First-principles data

Formula	Theory	Remark	ΔE_diss(0 K) [eV]
the gas-phase dissociation POBr⁺ → PBr + O⁺	ωB97M-V//ωB97X-D3(BJ)	not checked against measurements; unsure, as CCSD(T) disagrees	9.64